Relaxed structures from a DFT study of these cases:
- a regular Si-Si bond with added H near the interface of SiO2 on relaxed Si0.5Ge0.5(001)
- a regular Si-Si bond near the interface of SiO2 on relaxed Si0.5Ge0.5(001)

They can include metastable forms and reference structures, such as a clean host or a free molecule. Learned potentials proposed many of the starting structures, and made any amorphous part.

A periodic cell (Ge47H5O72Si89, net moment 1 μB), relaxed in HSE06:
213
Lattice="11.1006 0 0 0 11.1006 0 0.0499 0.6202 30.3851" pbc="T T T"
O 10.455 5.515 0.1
O 10.966 0.362 0.364
O 5.277 9.161 0.445
O 3.532 11 0.441
Ge 6.641 1.139 0.515
Ge 1.654 7.321 0.493
Si 4.436 4.639 0.683
H 5.428 5.761 0.658
Si 7.543 7.032 0.72
Si 0.98 1.471 0.81
Si 9.927 10.279 0.819
Si 9.565 4.455 0.944
Si 5.879 8.328 1.729
Si 2.727 0.34 1.831
Ge 5.616 2.93 1.879
Si 2.741 5.711 1.913
Ge 0.11 8.581 1.944
Si 8.226 0.161 2.053
Ge 10.993 3.022 2.125
Si 8.341 5.705 2.387
Ge 4.228 7.16 3.176
Ge 4.145 1.605 3.302
Si 6.979 9.762 3.331
Si 1.547 9.916 3.3
Si 1.42 4.375 3.373
Ge 9.587 1.575 3.459
Si 6.922 4.231 3.471
Ge 9.828 7.208 3.453
Ge 0.042 0.138 4.697
Ge 5.545 0.103 4.666
Si 2.801 3.001 4.724
Ge 5.508 5.704 4.709
Si 2.88 8.538 4.672
Ge 0.07 5.728 4.814
Si 8.386 8.548 4.787
Si 8.309 2.969 4.875
Ge 6.949 1.5 6.147
Ge 1.44 1.57 6.1
Si 4.132 4.356 6.139
Ge 6.998 7.087 6.099
Ge 1.516 7.152 6.127
Si 4.166 9.886 6.112
Si 9.741 9.907 6.146
Si 9.718 4.355 6.168
Ge 0.041 2.978 7.515
Ge 5.558 2.972 7.508
Si 2.802 5.709 7.534
Si 8.341 5.698 7.526
Ge 0.056 8.54 7.519
Ge 5.593 8.534 7.486
Si 2.796 11.242 7.491
Si 8.363 11.24 7.524
Ge 4.142 1.558 8.899
Ge 9.723 1.557 8.902
Si 1.439 4.344 8.904
Si 6.992 4.323 8.903
Ge 4.179 7.121 8.892
Ge 9.709 7.116 8.896
Si 1.458 9.898 8.916
Si 6.997 9.887 8.892
Si 2.799 2.988 10.28
Si 8.368 2.969 10.277
Ge 5.575 5.695 10.279
Ge 11.109 5.678 10.285
Si 2.817 8.52 10.287
Si 8.333 8.529 10.271
Ge 0.044 11.255 10.308
Ge 5.591 11.256 10.283
Si 9.693 9.878 11.64
Ge 1.462 1.599 11.702
Ge 7.015 1.583 11.688
Si 4.155 4.343 11.664
Si 9.706 4.313 11.684
Ge 1.446 7.078 11.662
Ge 6.978 7.115 11.675
Si 4.183 9.884 11.659
Si 8.327 5.674 13.03
Ge 11.078 8.483 12.989
Si 2.858 11.264 13.03
Ge 0.038 3.009 13.114
Ge 5.608 3.05 13.054
Si 2.781 5.646 13.078
Ge 5.546 8.512 13.083
Si 8.377 11.241 13.053
Si 1.402 9.884 14.265
Ge 4.265 1.583 14.422
Ge 9.716 7.006 14.413
Si 7.036 9.848 14.412
Ge 9.71 1.577 14.469
Si 6.949 4.448 14.506
Ge 4.078 7.092 14.467
Si 1.46 4.325 14.564
Si 2.623 8.522 15.727
Si 8.327 3.033 15.801
Si 8.388 8.464 15.766
Ge 0.091 11.217 15.759
Ge 5.72 11.245 15.806
Si 2.829 2.868 15.885
Ge 0.058 5.744 15.963
Ge 5.523 5.835 15.955
Si 10.195 9.412 16.941
Ge 3.753 10.258 16.857
Si 2.017 0.852 16.962
Si 0.831 7.759 17.094
Si 7.133 1.566 17.154
Si 4.222 4.257 17.234
Ge 9.833 4.148 17.321
Si 6.964 7.308 17.267
H 10.825 3.074 17.792
O 8.349 0.926 18.081
O 7.659 6.184 18.204
O 6.389 8.434 18.325
H 3.947 9.876 18.319
Si 5.485 2.631 18.401
O 3.28 5.07 18.351
O 9.795 9.851 18.481
O 1.825 0.755 18.621
O 1.039 7.655 18.744
O 4.32 1.548 18.807
Si 8.806 5.441 19.058
Si 8.905 10.996 19.192
O 0.882 5.189 19.515
Si 2.886 1.551 19.55
O 2.234 3.008 19.619
Si 2.366 4.586 19.6
O 9.831 6.582 19.605
O 6.144 3.113 19.8
Si 0.327 6.677 19.82
Si 6.554 9.078 19.802
O 7.593 10.306 19.845
O 9.841 0.659 20.29
O 8.098 4.752 20.349
O 5.107 9.608 20.328
Si 6.664 4.196 20.856
O 5.555 5.367 20.938
O 7.058 7.966 20.884
O 3.148 1.026 21.039
O 2.974 5.011 21.022
O 3.901 7.418 21.113
O 0.658 7.115 21.334
Si 4.181 5.898 21.579
Si 4.317 8.91 21.566
Si 10.406 11.392 21.769
O 3.016 9.732 22.018
O 9.912 9.878 21.997
O 0.905 11.404 22.029
Si 2.502 11.257 22.224
O 6.827 3.445 22.263
Si 6.821 7.968 22.489
O 5.413 8.741 22.769
O 9.74 1.267 22.856
Si 0.51 6.883 22.921
O 6.797 6.468 23.067
O 4.158 5.778 23.188
O 10.974 5.45 23.29
O 7.996 8.694 23.272
Si 9.531 9.106 23.349
O 10.592 7.939 23.559
O 3.04 0.64 23.669
O 1.93 7.042 23.657
Si 6.502 3.025 23.783
O 5.106 2.239 23.905
Si 9.214 1.959 24.208
O 9.687 3.473 24.16
O 7.606 1.957 24.27
Si 3.172 6.305 24.36
Si 10.04 4.977 24.52
Si 7.106 5.901 24.553
O 9.593 10.032 24.632
Si 4.006 1.396 24.73
O 6.522 4.392 24.667
O 8.707 5.865 24.703
O 2.72 5.035 25.229
O 3.913 7.37 25.314
O 3.105 2.462 25.528
O 9.774 1.278 25.565
O 6.472 6.915 25.651
O 4.681 11.504 25.833
O 10.823 5.042 25.919
Si 10.142 10.839 25.871
O 0.645 10.667 26.012
Si 3.151 3.885 26.265
Si 5.14 7.544 26.353
O 5.234 9.107 26.765
O 4.594 4.19 26.925
Si 4.488 10.509 27.111
O 9.466 10.245 27.216
O 2.897 10.282 27.295
Si 1.432 10.907 27.408
O 2.136 3.851 27.494
Si 10.565 5.002 27.502
O 1.371 1.377 27.712
O 4.881 6.689 27.704
O 9.051 5.463 27.86
O 10.801 3.498 28.088
Si 5.064 5.139 28.146
O 0.523 6.049 28.154
Si 1.179 2.855 28.298
O 6.609 4.769 28.424
O 5.004 11.11 28.542
Si 10.153 9.703 28.574
O 0.619 10.143 28.578
O 10.18 8.107 28.752
Si 7.945 5.414 29.039
Si 0.149 7.042 29.378
O 4.198 4.878 29.489
O 7.545 6.882 29.636
H 7.414 2.272 29.66
O 9.341 10.359 29.796
O 1.583 2.835 29.853
O 8.531 4.474 30.237
Si 5.032 11.238 30.182
H 2.78 8.901 30.379

A periodic cell (Ge47H5O72Si89, charge -1), relaxed in HSE06:
213
Lattice="11.1006 0 0 0 11.1006 0 0.0499 0.6202 30.3851" pbc="T T T"
H 2.682 8.372 0.012
O 10.38 5.599 0.108
O 10.913 0.334 0.388
O 5.335 9.155 0.445
H 1.957 4.451 0.545
Ge 1.66 7.35 0.505
O 3.526 10.959 0.48
Ge 6.636 1.129 0.562
Si 4.743 4.769 0.7
Si 0.936 1.446 0.809
Si 6.624 6.296 0.758
Si 9.529 4.466 0.905
Si 9.906 10.239 0.869
Si 2.621 5.412 1.535
Si 2.692 0.321 1.847
Si 5.782 8.256 1.759
Ge 5.643 2.926 1.944
Ge 0.105 8.556 1.981
Si 8.204 0.125 2.092
Ge 10.968 3.035 2.118
Si 8.194 5.634 2.341
Ge 4.071 7.052 3.132
Ge 4.113 1.599 3.309
Si 1.431 4.37 3.349
Si 6.938 9.703 3.316
Si 1.54 9.892 3.34
Ge 9.719 7.164 3.383
Ge 9.579 1.568 3.455
Si 6.933 4.165 3.581
Ge 0.029 0.129 4.702
Si 2.774 2.996 4.735
Ge 5.476 5.704 4.694
Si 2.897 8.514 4.688
Ge 5.512 11.167 4.653
Ge 0.029 5.714 4.753
Si 8.349 8.515 4.784
Si 8.326 2.914 4.94
Ge 1.428 1.556 6.111
Si 4.122 4.346 6.137
Ge 1.472 7.143 6.094
Ge 6.974 7.052 6.105
Si 4.142 9.876 6.133
Si 9.717 9.885 6.134
Ge 6.921 1.45 6.157
Si 9.727 4.345 6.177
Ge 0.039 2.968 7.529
Ge 5.541 2.953 7.504
Si 2.763 5.694 7.512
Si 8.333 5.681 7.531
Ge 0.037 8.524 7.512
Ge 5.58 8.516 7.488
Si 2.785 11.236 7.509
Si 8.34 11.203 7.532
Ge 9.704 1.541 8.895
Ge 4.129 1.552 8.912
Si 1.431 4.333 8.916
Si 6.98 4.303 8.901
Ge 4.147 7.105 8.877
Ge 9.695 7.104 8.901
Si 1.439 9.883 8.916
Si 6.979 9.859 8.906
Si 2.791 2.982 10.293
Si 8.354 2.953 10.279
Ge 5.552 5.68 10.266
Ge 11.097 5.668 10.29
Si 2.8 8.506 10.287
Si 8.32 8.51 10.283
Ge 0.026 11.242 10.306
Ge 5.577 11.242 10.288
Si 9.679 9.868 11.645
Ge 1.447 1.586 11.702
Ge 7.003 1.569 11.692
Si 4.145 4.336 11.673
Si 9.692 4.3 11.685
Ge 1.435 7.065 11.667
Ge 6.957 7.096 11.673
Si 4.168 9.872 11.661
Si 8.31 5.66 13.032
Ge 11.069 8.474 12.991
Si 2.844 11.253 13.033
Ge 0.027 2.999 13.116
Ge 5.598 3.04 13.059
Si 2.77 5.639 13.087
Ge 5.534 8.5 13.084
Si 8.365 11.231 13.059
Si 1.391 9.876 14.27
Ge 4.254 1.574 14.427
Ge 9.703 6.998 14.41
Si 7.023 9.837 14.415
Ge 9.699 1.569 14.472
Si 6.937 4.437 14.513
Ge 4.067 7.086 14.473
Si 1.449 4.315 14.568
Si 2.613 8.516 15.732
Si 8.318 3.024 15.807
Si 8.381 8.458 15.767
Ge 0.083 11.213 15.766
Ge 5.711 11.235 15.813
Si 2.82 2.862 15.894
Ge 0.046 5.737 15.962
Ge 5.513 5.83 15.961
Si 10.187 9.407 16.946
Ge 3.741 10.252 16.864
Si 2.008 0.846 16.971
Si 0.82 7.752 17.093
Si 7.127 1.556 17.16
Si 4.213 4.253 17.242
Ge 9.821 4.148 17.324
Si 6.957 7.306 17.264
H 10.811 3.077 17.808
O 8.343 0.926 18.099
O 7.649 6.192 18.218
O 6.382 8.444 18.313
H 3.929 9.868 18.327
Si 5.482 2.629 18.403
O 3.271 5.057 18.37
O 9.792 9.85 18.489
O 1.818 0.752 18.633
O 1.032 7.649 18.744
O 4.311 1.552 18.81
Si 8.799 5.443 19.062
Si 8.906 10.994 19.204
O 0.875 5.189 19.537
Si 2.881 1.547 19.559
O 2.22 3 19.646
Si 2.356 4.578 19.619
O 9.825 6.581 19.616
O 6.148 3.101 19.803
Si 0.321 6.681 19.827
Si 6.552 9.074 19.794
O 7.594 10.3 19.857
O 9.843 0.656 20.304
O 5.108 9.601 20.33
O 8.091 4.751 20.354
Si 6.66 4.189 20.86
O 5.541 5.352 20.933
O 7.056 7.947 20.859
O 3.161 1.016 21.042
O 2.962 5.005 21.042
O 3.898 7.409 21.113
O 0.654 7.144 21.333
Si 4.176 5.89 21.587
Si 4.324 8.898 21.569
Si 10.418 11.407 21.785
O 3.03 9.726 22.031
O 9.913 9.903 22.036
O 0.92 11.401 22.03
Si 2.517 11.253 22.233
O 6.824 3.439 22.267
Si 6.834 7.938 22.465
O 5.429 8.714 22.76
O 9.777 1.304 22.866
Si 0.519 6.905 22.922
O 6.823 6.434 23.029
O 4.167 5.775 23.196
O 8.012 8.656 23.243
O 10.968 5.473 23.267
Si 9.53 9.11 23.375
O 1.944 7.04 23.649
O 10.624 7.971 23.582
O 3.059 0.639 23.674
Si 6.519 3.03 23.795
O 5.138 2.221 23.926
Si 9.257 1.979 24.233
O 9.76 3.484 24.226
O 7.649 1.989 24.277
Si 3.184 6.314 24.369
Si 10.077 5.008 24.534
Si 7.125 5.908 24.536
Si 4.013 1.401 24.744
O 6.531 4.404 24.665
O 8.722 5.865 24.698
O 9.514 10.017 24.671
O 2.738 5.058 25.258
O 3.927 7.396 25.298
O 3.103 2.489 25.496
O 9.8 1.265 25.573
O 6.492 6.968 25.586
O 10.896 5.149 25.905
Si 10.111 10.818 25.9
O 4.664 11.516 25.862
O 0.608 10.579 26.013
Si 3.17 3.89 26.278
Si 5.164 7.562 26.33
O 5.224 9.118 26.772
O 4.626 4.159 26.911
Si 4.468 10.512 27.14
O 2.873 10.278 27.298
O 9.424 10.289 27.261
Si 1.402 10.898 27.395
O 2.178 3.838 27.521
Si 10.637 5.065 27.494
O 1.335 1.387 27.585
O 4.953 6.659 27.649
O 9.139 5.574 27.829
O 10.819 3.531 28.019
Si 5.204 5.111 28.083
O 6.765 4.72 28.175
O 0.594 6.06 28.208
Si 1.169 2.835 28.258
Si 10.13 9.709 28.601
O 0.583 10.208 28.601
O 4.977 11.109 28.568
O 10.199 8.111 28.673
Si 7.997 5.402 28.958
Si 0.151 7.082 29.397
O 4.521 4.892 29.517
O 7.441 6.78 29.643
H 7.41 2.267 29.709
O 1.541 2.717 29.806
O 9.314 10.277 29.861
O 8.591 4.435 30.131
Si 5.033 11.229 30.218

A periodic cell (Ge47H5O72Si89, charge -1), relaxed in HSE06:
213
Lattice="11.1006 0 0 0 11.1006 0 0.0499 0.6202 30.3851" pbc="T T T"
H 2.716 8.315 0.022
O 10.403 5.618 0.187
O 10.9 0.322 0.431
O 5.404 9.203 0.447
Ge 1.681 7.316 0.535
O 3.545 10.966 0.468
Ge 6.653 1.159 0.556
H 2.996 3.038 0.741
Si 4.013 4.138 0.712
Si 6.529 6.248 0.673
Si 0.922 1.454 0.774
Si 9.484 4.511 0.946
Si 9.896 10.218 0.886
Si 5.957 8.272 1.694
Si 2.707 0.352 1.822
Ge 5.656 2.948 1.936
Si 2.824 5.744 1.95
Ge 0.105 8.544 1.99
Si 8.211 0.146 2.096
Ge 10.978 3.07 2.088
Si 8.135 5.752 2.302
Ge 4.288 7.184 3.202
Ge 4.146 1.588 3.312
Si 6.946 9.744 3.34
Si 1.549 9.909 3.308
Ge 9.608 1.588 3.445
Si 1.425 4.397 3.358
Ge 9.726 7.157 3.396
Si 6.951 4.217 3.53
Ge 0.038 0.132 4.694
Si 2.787 2.995 4.716
Ge 5.501 5.676 4.739
Si 2.886 8.524 4.679
Ge 5.52 11.18 4.683
Ge 0.015 5.712 4.775
Si 8.367 8.536 4.782
Si 8.318 2.933 4.907
Ge 1.434 1.564 6.1
Ge 1.478 7.134 6.096
Ge 6.99 7.074 6.111
Si 4.151 9.871 6.135
Si 9.727 9.896 6.139
Ge 6.933 1.472 6.158
Si 4.112 4.338 6.151
Si 9.712 4.342 6.181
Ge 0.037 2.967 7.523
Ge 5.549 2.961 7.513
Si 2.77 5.699 7.523
Si 8.332 5.687 7.536
Ge 0.047 8.531 7.511
Ge 5.584 8.518 7.499
Si 2.784 11.236 7.501
Si 8.349 11.218 7.531
Ge 4.135 1.549 8.906
Ge 9.71 1.546 8.902
Si 1.427 4.335 8.912
Si 6.98 4.314 8.909
Ge 4.155 7.107 8.888
Ge 9.702 7.11 8.898
Si 1.444 9.888 8.918
Si 6.987 9.87 8.905
Si 2.793 2.981 10.286
Si 8.358 2.96 10.282
Ge 5.557 5.686 10.278
Ge 11.097 5.671 10.29
Si 2.805 8.512 10.29
Si 8.326 8.517 10.28
Ge 0.03 11.245 10.31
Ge 5.581 11.246 10.29
Si 9.682 9.872 11.647
Ge 1.452 1.591 11.703
Ge 7.006 1.575 11.693
Si 4.146 4.336 11.672
Si 9.695 4.307 11.689
Ge 1.437 7.07 11.666
Ge 6.964 7.104 11.677
Si 4.172 9.876 11.664
Si 8.314 5.667 13.036
Ge 11.071 8.478 12.992
Si 2.848 11.259 13.035
Ge 0.031 3.004 13.117
Ge 5.6 3.043 13.059
Si 2.771 5.641 13.084
Ge 5.538 8.506 13.086
Si 8.368 11.236 13.059
Si 1.393 9.881 14.269
Ge 4.257 1.579 14.429
Ge 9.707 7.004 14.413
Si 7.027 9.844 14.417
Ge 9.701 1.574 14.473
Si 6.938 4.441 14.513
Ge 4.069 7.089 14.47
Si 1.452 4.32 14.57
Si 2.615 8.52 15.73
Si 8.319 3.028 15.809
Si 8.385 8.464 15.768
Ge 0.084 11.217 15.765
Ge 5.713 11.239 15.814
Si 2.824 2.867 15.895
Ge 0.048 5.742 15.964
Ge 5.513 5.833 15.959
Si 10.188 9.415 16.949
Ge 3.742 10.256 16.862
Si 2.01 0.851 16.969
Si 0.822 7.758 17.092
Si 7.127 1.561 17.162
Si 4.215 4.26 17.246
Ge 9.821 4.154 17.325
Si 6.956 7.311 17.257
H 10.81 3.083 17.81
O 8.338 0.929 18.105
O 7.648 6.198 18.211
O 6.376 8.449 18.303
H 3.929 9.875 18.325
Si 5.484 2.633 18.407
O 3.268 5.065 18.368
O 9.796 9.859 18.492
O 1.818 0.754 18.631
O 1.035 7.657 18.742
O 4.31 1.559 18.811
Si 8.797 5.452 19.059
Si 8.902 10.996 19.21
O 0.869 5.196 19.53
Si 2.878 1.554 19.557
O 2.214 3.006 19.637
Si 2.35 4.585 19.614
O 9.823 6.593 19.608
O 6.159 3.094 19.807
Si 0.319 6.689 19.823
Si 6.542 9.073 19.787
O 7.592 10.293 19.857
O 9.831 0.66 20.314
O 5.098 9.606 20.318
O 8.089 4.764 20.351
O 7.032 7.938 20.849
Si 6.666 4.186 20.863
O 5.532 5.333 20.94
O 3.156 1.026 21.042
O 2.952 5.01 21.039
O 3.9 7.408 21.103
O 0.652 7.152 21.328
Si 4.169 5.889 21.586
Si 4.313 8.902 21.556
Si 10.413 11.413 21.794
O 3.017 9.729 22.014
O 9.909 9.909 22.047
O 0.916 11.407 22.028
Si 2.512 11.257 22.229
O 6.858 3.437 22.267
Si 6.81 7.937 22.456
O 5.415 8.728 22.75
O 9.781 1.31 22.88
Si 0.514 6.908 22.916
O 6.781 6.439 23.029
O 4.149 5.783 23.194
O 7.998 8.649 23.223
O 10.97 5.47 23.252
Si 9.512 9.101 23.372
O 1.935 7.065 23.646
O 10.603 7.96 23.574
O 3.058 0.636 23.67
Si 6.533 3.022 23.791
O 5.171 2.176 23.886
O 7.682 2.022 24.309
Si 9.289 1.976 24.264
O 9.841 3.464 24.29
Si 3.172 6.331 24.368
Si 10.082 5.016 24.527
Si 7.095 5.896 24.528
O 8.695 5.826 24.646
Si 4.029 1.402 24.725
O 6.489 4.397 24.657
O 9.476 9.987 24.682
O 2.704 5.077 25.247
O 3.927 7.399 25.302
O 3.146 2.522 25.455
O 9.82 1.221 25.586
O 6.486 6.947 25.6
O 10.873 5.252 25.901
Si 10.107 10.768 25.905
O 4.664 11.525 25.858
O 0.601 10.491 26.003
Si 3.161 3.911 26.259
Si 5.164 7.567 26.338
O 5.245 9.131 26.751
O 4.595 4.225 26.916
Si 4.479 10.516 27.131
O 9.433 10.246 27.275
O 2.885 10.259 27.287
Si 1.407 10.863 27.367
O 1.324 1.358 27.486
O 2.136 3.812 27.472
Si 10.572 5.044 27.472
O 4.934 6.705 27.679
O 9.061 5.516 27.796
O 10.754 3.476 27.881
Si 5.109 5.157 28.142
Si 1.104 2.798 28.159
O 6.649 4.726 28.342
O 0.542 5.961 28.272
Si 10.156 9.689 28.616
O 0.601 10.218 28.608
O 4.984 11.121 28.557
O 10.271 8.093 28.692
Si 7.959 5.42 28.984
Si 0.166 7.032 29.433
O 4.253 4.943 29.474
O 7.525 6.847 29.618
H 7.448 2.298 29.716
O 1.411 2.687 29.717
O 9.329 10.252 29.87
O 8.603 4.461 30.143
Si 5.059 11.256 30.206

A periodic cell (Ge47H5O72Si89, net moment 1 μB), relaxed in HSE06:
213
Lattice="11.1006 0 0 0 11.1006 0 0.0499 0.6202 30.3851" pbc="T T T"
H 2.723 8.348 0.045
O 10.42 5.588 0.136
O 10.919 0.345 0.383
O 5.385 9.176 0.405
Ge 6.637 1.149 0.538
Ge 1.661 7.356 0.511
O 3.541 10.938 0.479
H 2.07 4.424 0.569
Si 4.77 4.791 0.725
Si 0.947 1.45 0.799
Si 6.655 6.301 0.756
Si 9.905 10.249 0.848
Si 9.54 4.464 0.909
Si 2.623 5.421 1.572
Si 5.854 8.291 1.701
Si 2.7 0.317 1.833
Ge 5.638 2.918 1.944
Ge 0.094 8.562 1.973
Si 8.205 0.138 2.07
Ge 10.975 3.029 2.12
Si 8.209 5.636 2.346
Ge 4.229 7.172 3.214
Ge 4.11 1.591 3.304
Si 6.952 9.722 3.322
Si 1.526 9.901 3.323
Si 1.428 4.36 3.372
Ge 9.726 7.167 3.384
Ge 9.578 1.563 3.454
Si 6.942 4.153 3.565
Ge 0.022 0.125 4.704
Si 2.775 2.978 4.74
Ge 5.492 5.658 4.727
Si 2.847 8.518 4.699
Ge 5.511 11.171 4.654
Ge 0.019 5.711 4.759
Si 8.352 8.514 4.783
Si 8.324 2.905 4.94
Ge 1.417 1.55 6.115
Ge 1.457 7.123 6.112
Ge 6.972 7.065 6.112
Si 4.147 9.868 6.127
Si 9.713 9.882 6.139
Ge 6.92 1.446 6.162
Si 4.104 4.327 6.155
Si 9.721 4.335 6.179
Ge 5.539 2.944 7.514
Ge 0.032 2.962 7.535
Si 2.76 5.689 7.527
Si 8.328 5.674 7.53
Ge 0.028 8.522 7.521
Ge 5.571 8.513 7.498
Si 2.777 11.226 7.504
Si 8.337 11.2 7.536
Ge 4.124 1.54 8.912
Ge 9.699 1.536 8.902
Si 1.422 4.326 8.922
Si 6.975 4.3 8.905
Ge 4.144 7.1 8.888
Ge 9.687 7.098 8.904
Si 1.435 9.878 8.919
Si 6.976 9.858 8.91
Si 8.349 2.95 10.282
Si 2.785 2.972 10.293
Ge 5.55 5.676 10.273
Ge 11.089 5.663 10.294
Si 2.794 8.503 10.292
Si 8.314 8.506 10.285
Ge 0.023 11.238 10.31
Ge 5.573 11.238 10.293
Si 9.674 9.863 11.646
Ge 1.442 1.582 11.707
Ge 6.997 1.567 11.696
Si 4.141 4.328 11.672
Si 9.686 4.296 11.689
Ge 1.428 7.063 11.67
Ge 6.953 7.094 11.679
Si 4.163 9.867 11.665
Si 8.306 5.658 13.035
Ge 11.063 8.471 12.994
Si 2.841 11.251 13.036
Ge 0.022 2.996 13.119
Ge 5.594 3.037 13.062
Si 2.765 5.633 13.083
Ge 5.529 8.498 13.088
Si 8.361 11.228 13.059
Si 1.386 9.873 14.27
Ge 4.25 1.57 14.429
Ge 9.699 6.995 14.413
Si 7.019 9.837 14.416
Ge 9.694 1.566 14.474
Si 6.933 4.435 14.514
Ge 4.062 7.08 14.472
Si 1.446 4.313 14.569
Si 2.609 8.512 15.729
Si 8.315 3.024 15.807
Si 8.377 8.457 15.766
Ge 0.078 11.209 15.765
Ge 5.707 11.234 15.814
Si 2.817 2.859 15.893
Ge 0.043 5.734 15.963
Ge 5.509 5.827 15.96
Si 10.182 9.405 16.947
Ge 3.738 10.248 16.862
Si 2.004 0.843 16.968
Si 0.817 7.75 17.092
Si 7.125 1.557 17.161
Si 4.211 4.251 17.242
Ge 9.819 4.144 17.325
Si 6.953 7.306 17.262
H 10.812 3.072 17.799
O 8.344 0.923 18.089
O 7.65 6.19 18.206
O 6.375 8.442 18.308
H 3.926 9.862 18.324
Si 5.477 2.625 18.407
O 3.267 5.059 18.362
O 9.787 9.847 18.488
O 1.814 0.748 18.627
O 1.031 7.647 18.74
O 4.307 1.545 18.801
Si 8.797 5.444 19.059
Si 8.9 10.993 19.201
O 0.871 5.186 19.528
Si 2.877 1.545 19.553
O 2.22 2.999 19.63
Si 2.353 4.577 19.611
O 9.823 6.581 19.61
O 6.135 3.1 19.809
Si 0.32 6.678 19.823
Si 6.543 9.076 19.79
O 7.584 10.303 19.848
O 9.833 0.657 20.301
O 8.086 4.75 20.345
O 5.098 9.601 20.325
Si 6.655 4.193 20.858
O 5.539 5.358 20.929
O 7.051 7.95 20.854
O 3.156 1.018 21.037
O 2.96 5.002 21.035
O 3.885 7.412 21.108
O 0.657 7.136 21.329
Si 4.17 5.894 21.579
Si 4.314 8.899 21.564
Si 10.41 11.404 21.78
O 3.023 9.731 22.033
O 9.916 9.894 22.023
O 0.912 11.408 22.025
Si 2.507 11.258 22.227
O 6.829 3.451 22.267
Si 6.827 7.943 22.46
O 5.419 8.712 22.755
O 9.76 1.289 22.868
Si 0.518 6.896 22.916
O 6.824 6.439 23.026
O 4.162 5.78 23.189
O 8.001 8.67 23.24
O 10.978 5.459 23.264
Si 9.526 9.102 23.359
O 10.604 7.95 23.568
O 3.043 0.654 23.669
O 1.937 7.045 23.655
Si 6.514 3.039 23.791
O 5.131 2.23 23.912
Si 9.249 1.972 24.233
O 9.776 3.469 24.235
O 7.641 2.001 24.285
Si 3.186 6.323 24.363
Si 10.081 4.998 24.526
Si 7.125 5.908 24.528
Si 4.008 1.412 24.729
O 6.515 4.411 24.667
O 8.722 5.848 24.693
O 9.531 10.004 24.66
O 2.75 5.071 25.265
O 3.933 7.405 25.292
O 3.112 2.497 25.505
O 9.785 1.253 25.577
O 6.502 6.969 25.587
O 4.66 11.519 25.843
O 10.896 5.15 25.903
Si 10.114 10.809 25.888
O 0.614 10.587 26.015
Si 3.17 3.899 26.279
Si 5.173 7.572 26.317
O 5.235 9.128 26.765
O 4.612 4.168 26.949
Si 4.471 10.52 27.116
O 9.431 10.262 27.249
O 2.88 10.279 27.303
Si 1.407 10.895 27.396
O 2.163 3.846 27.514
Si 10.636 5.059 27.486
O 1.338 1.381 27.614
O 4.961 6.681 27.649
O 9.139 5.573 27.832
O 10.81 3.528 28.024
Si 5.193 5.139 28.096
O 6.748 4.722 28.214
O 0.593 6.052 28.214
Si 1.164 2.839 28.254
O 4.983 11.132 28.545
Si 10.135 9.703 28.591
O 0.591 10.19 28.601
O 10.2 8.105 28.71
Si 8.001 5.401 28.958
Si 0.157 7.071 29.4
O 4.505 4.965 29.545
O 7.458 6.786 29.647
H 7.422 2.295 29.697
O 1.543 2.751 29.81
O 9.314 10.289 29.845
O 8.6 4.442 30.138
Si 5.043 11.25 30.184
